{"compound": "reduced-density amorphous InGaZnO₄ (ρ = 5.24 g cm⁻³)", "system": "O atom (bonded to 1 In, 1 Ga and 2 Zn; 3.03 Å from the defect) at an O vacancy (charge 0; the missing O was bonded to 1 In, 1 Ga and 2 Zn; nearest metals Ga at 1.5 Å, In at 1.9 Å, Zn at 2.4 Å, Zn at 2.5 Å and Zn at 3.6 Å)", "method": "LAK on r²SCAN geometries", "remark": "such values missed their lab check; a learned potential made the glass", "oxygen-17 quadrupolar coupling C_Q [MHz]": 3.84}